Calculated properties

1. H_i defect in amorphous In-Ga oxide, cation ratio In:Ga = 1:1, hydroxyl on Ga and In (O–metal distances 2.06 and 2.25 Å in that order), charge -1, closest O to H outside the hydroxyl at 1.88 Å: r2SCAN (remark: a learned potential made the glass; this method's wavenumbers just missed their lab check) harmonic O-H stretching frequency 3454 cm^-1, O-H bond length 0.980 angstrom, Bader charge of the hydrogen atom 0.59 e
2. low-cristobalite SiO$_2$ (101) facet terminated by single silanols at 4.9/nm², Si atom (in C3H7Cl2Si; bonded to C and 2 Cl, and to O of the surface) of the adsorbed product of the step O-H* + Si(nPr)Cl3 → O-Si(nPr)Cl2* + HCl, areal coverage of 0.61 per square nanometer: r2SCAN on r2SCAN+rVV10 geometries (remark: the product may have lower forms) atoms-in-molecules (AIM) charge on Si in the ground state 2.94 e, Bader charge of Si with the core hole (hole charge included) 2.41 e, adsorbate Bader electron gain in the core-hole state (overstates charge transfer) 0.22
3. clean Si(001)-2×1 treated in a periodic cell of four dimers, reaction PH3(g) → PH2* + H* (dissociative adsorption) at the two atoms of one dimer (bare Si and bare Si), surface supercell of 1.18 nm²: HSE06-D3(BJ)//r2SCAN+rVV10 (remark: not checked against measurements) E$_{ads}$ before reaction (negative = bound) -1.42 eV, reaction energy with the separated reactants as the zero of energy, to the product -2.43 eV
4. clean Si0.25Ge0.75(001)-2×1, band of the Si-H stretch of SiH bonded to two Cl and Si (one mode per cell) at the reacting site after the step SiH2Cl2(g) → SiHCl2* + H* (at the two atoms of one dimer (bare Si and bare Si)), simulation cell of 2.5 nm²: r2SCAN+rVV10 (remark: not checked against measurements; this method's intensities are noisy on Si and Ge, and weak ones by twofold or more; the product may have lower forms) IR intensity per cell with the field normal to the surface 0.3 km/mol
5. cubic CoSi$_2$ (Fm$\bar{3}$m), Pd incorporated on the Co sublattice (PdCo): PBEsol + defect scattering theory (remark: not checked against measurements) specific residual resistivity (dilute limit) 3.64 μΩ cm per at.%
6. gas-phase reaction CH3C(O)CHO → CH3CO + HCO: a collision-limit estimate on ωB97M(2)//PBE0-D3(BJ) with Lindemann falloff (remark: not checked against measurements) log10 of the upper-bound first-order rate constant (s⁻¹) at 300 °C under 100 Pa of N$_2$ -9.2
7. MoOF$_2$/Mo(111): r2SCAN+rVV10//rev-vdW-DF2 (remark: the same calculation in rev-vdW-DF2 missed its lab check on binding energies) ΔG$_{ads}$ (harmonic approximation, 200 °C, 10 Pa) -4.92 eV, ΔG$_{ads}$ (harmonic approximation, 300 °C, 10 Pa) -4.62 eV, ΔG$_{ads}$ (harmonic approximation, 400 °C, 10 Pa) -4.32 eV
8. single molybdenum adatom on tantalum (110) subjected to 3% in-plane biaxial compression: r2SCAN+rVV10 (remark: not checked against measurements) hopping diffusion barrier E$_{hop}$ along the lowest-barrier direction 0.571 eV
9. gaseous GaMe(nBu), name: butyl(methyl)gallium: ωB97M-V//ωB97X-D3(BJ) √⟨r²⟩ of the excess-electron orbital at the anion's equilibrium structure 2.2 angstrom
10. wurtzite GaN, Mo incorporated on the Ga sublattice (MoGa), net spin moment: 1 μB for charge +2, 2 μB for charge +1: DD-r2SCAN (remark: such barriers missed their lab check, and real ones can be far lower) electron capture barrier E$_b$ (classical, CCD, initial charge state q = +2) 1.18 eV, electron capture barrier from Marcus theory (initial charge state +2) 1.08 eV, Marcus-theory energy barrier to hole capture, initial charge +1 0.20 eV
11. 4H-SiC, W interstitial defect (W$_{\mathrm{i}}$), 4H polytype, charge +3, spin 1/2, about Cs symmetry, nucleus: C with 4 Si at 1.77 to 1.90 Å, 4.09 Å from the atom with the most spin, mean of 2 alike: DD-PBE0 on HSE06 geometries isotropic HFCC for ¹³C 8.82 MHz, b(¹³C) (where A∥ = a + 2b) 1.68 MHz, Voronoi spin population of the atom 0.013 electrons
12. pristine Ru(0001), butylphosphonic acid adsorbed, 1.01 nm² periodic slab, gas held at 10 Pa: transition-state theory on rev-vdW-DF2//r2SCAN+rVV10 (remark: this method missed its lab check on desorption) base-10 logarithm of the equilibrium fractional coverage of the intact adsorbate at 250 °C, without reactions -0.9
13. a-InGaZnO$_4$ obtained at a quenching rate of 3 K ps⁻¹, O atom (bonded to 1 In, 1 Ga and 2 Zn; to 1 In, 1 Ga and 1 Zn without the defect; 2.81 Å from the defect) at interstitial H (charge -1; as a hydroxyl; nearest metals Ga at 2.4 Å, Zn at 2.6 Å, Ga at 2.6 Å, In at 2.7 Å and In at 2.9 Å): r2SCAN (remark: such values missed their lab check; a learned potential made the glass; metals trap two of the electrons, and in HSE06 such forms are almost never as stable as charge +1; includes a lasting rearrangement of the glass) ¹⁷O quadrupole coupling C_Q (eQV_zz/h) 6.06 MHz, quadrupole asymmetry parameter η 0.27
14. reaction IrCp(CO)2(g) + 25/4 O2(g) → Ir(s) + 5 CO2(g) + 2 CO(g) + 5/2 H2O(g): r2SCAN+rVV10//rev-vdW-DF2 (remark: this method missed its lab check, putting depositions too far uphill) electronic reaction energy ΔE$_r$ -24.91 eV, reaction free energy at 200 °C with each gas at 1 bar -26.17 eV, reaction free energy at 300 °C with each gas at 1 bar -26.45 eV, reaction free energy at 400 °C with each gas at 1 bar -26.73 eV
15. amorphous In-Ga-Zn oxide (In:Ga:Zn = 4:2:3), nearest metal to an H on metal at an O vacancy holding one H (charge -1; with two electrons trapped on metals): r2SCAN (remark: such values missed their lab check; a learned potential made the glass; some sites may ionize in a larger cell; some sites include a lasting rearrangement of the glass; most sites are probably less stable than at charge +1) average magnitude of C_Q(⁷¹Ga) over 5 such Ga sites 21.3 MHz, magnitude of the weakest ⁷¹Ga NMR quadrupolar coupling C_Q among 5 such Ga sites 15.9 MHz, ⁷¹Ga QCC magnitude (C_Q), max. of 5 sites where the metal is Ga 25.9 MHz, standard deviation (1σ) of the magnitude of the ⁷¹Ga quadrupolar coupling constant C_Q over 5 sites where that atom is Ga 4.4 MHz
16. monoclinic ZrO$_2$, Cu incorporated on the Zr sublattice (CuZr), charge +1, spin 1, about C1 symmetry, nucleus: O with 2 Zr at 2.07 to 2.10 Å and 1 O at 2.30 Å, 2.72 Å from the atom with the most spin: HSE06 (remark: a lower, rearranged state exists) N$_p$↑ − N$_p$↓ in the atom's PAW sphere 0.615 electrons
17. H adatom on Rh(211) precovered with 9.4 NH per nm², A = 1.07 nm²: rev-vdW-DF2 (remark: this method missed its lab check on clean surfaces) formation energy referenced to gas-phase H$_2$ -0.36 eV, shift in adsorption energy vs. the clean surface (positive if weaker) 0.20 eV
18. a-In-Zn-O (cation ratio In:Zn = 5:1), In atom (bonded to 6 O; 3.40 Å from the defect) at interstitial H (charge -1; as a hydroxyl; nearest metals In at 2.5 Å, In at 2.6 Å, In at 2.6 Å, In at 2.7 Å and In at 3.0 Å): r2SCAN (remark: such values missed their lab check, which had only other elements; a learned potential made the glass; it may ionize in a larger cell; metals trap two of the electrons, and in HSE06 such forms are almost never as stable as charge +1; includes a lasting rearrangement of the glass) C_Q (e²qQ/h) of ¹¹⁵In 222 MHz, quadrupole asymmetry parameter η 0.46
19. ion-pair production in the gas phase (e + FeF$_2$(CO) → FeF(CO)⁺ + F⁻ + e): r2SCAN-D4//ωB97X-D3(BJ) (remark: not checked against measurements) E$_{th}$ (thermochemical, 0 K) 9.72 eV
20. Cl atom elimination from Ga(GeH$_3$)Cl$_2$ upon gas-phase electron capture to leave the Ga(GeH$_3$)Cl⁻ anion: CCSD(T)//ωB97X-D3(BJ) (remark: not checked against measurements) E$_{th}$ (thermochemical, 0 K) 1.92 eV
21. gas-phase reaction PbF → Pb + F: CCSD(T)//PBE0-D3(BJ) (remark: spin-orbit coupling is treated only roughly) bond dissociation enthalpy, ΔH_298 383.7 kJ mol⁻¹
22. NiAl(110) (clean surface), Ti atom (bonded to 4 Cl, and to Ni of the surface) of intact adsorbed TiCl4, areal coverage of 1.08 per square nanometer: PBEsol ΔSCF on r2SCAN+rVV10 geometries (remark: its lab check passed, but had no case like this; its calibration, in a metal, may not carry over; less sure for a transition metal in a compound) Ti 2p3/2 core-level binding energy (CLBE, Fermi-level reference, aligned to one measured peak) 454.98 eV
23. β-Si$_3$N$_4$, Os incorporated on the Si sublattice (OsSi), net spin moment: 1 μB for charge -5, 0 μB for charge -6: HSE06 (remark: an unsure charge correction) (6−/5−) charge transition level above the VBM 5.41 eV, (6−/5−) charge transition level below the CBM 0.36 eV
24. gas-phase reaction W(OEt)5 → W(OH)(OEt)4 + C2H4: ωB97M(2)//PBE0-D3(BJ) (remark: not checked against measurements) enthalpy of reaction at 298 K 64.5 kJ mol⁻¹